| Formula | Case | Method | Remark | Result |
|---|---|---|---|---|
| a 3-atom Ir cluster on α-cristobalite SiO2(101) with 4.9 Cl per nm² | lowest form found, unreacted with the surface | r²SCAN+rVV10 | this method missed its lab check; an atom lies within the surface; rests on an intact structure that is metastable against reacting with the surface | energy to detach one atom as an isolated adatom 2.83 eV |
| Co 4-atom cluster supported on TiN(111) with a complete O layer occupying the next layer of N sites | most favorable adsorption geometry found, cluster unreacted with the surface | RPBE | the same calculation in r2SCAN+rVV10 missed its lab check; rests on an intact structure that is metastable against reacting with the surface; an idealized termination | energy to detach one atom as an isolated adatom 0.67 eV |
| 3-atom rhodium nucleus on the clean α-MoO3(010) surface | most favorable adsorption geometry found, cluster unreacted with the surface | r²SCAN+rVV10 | this method missed its lab check; an atom lies within the surface | energy to detach one atom as an isolated adatom 0.33 eV |
| a 6-atom Sn cluster on Si(111), with one H on each top Si atom | lowest form found, unreacted with the surface | r²SCAN+rVV10 | this method missed its lab check; rests on an intact structure that is metastable against reacting with the surface | energy to detach one atom as an isolated adatom 2.82 eV; energy to split into adsorbed clusters of 4 and 2 atoms 3.71 eV; energy to split into adsorbed clusters of 3 and 3 atoms 4.08 eV |